[Cr(C2H3O2)2(H2O)4]⁺ dissolved in water, octahedral, quartet, ligand bound by 2 carboxyl O; ligand, in any protonation state: acetate by B3LYP-D4/C-PCM with no outer waters -> Cr–O(carboxyl) distance 1.952 Å, shortest Cr–OH2 bond length 1.995 Å, d_max(Cr–OH2) 2.041 Å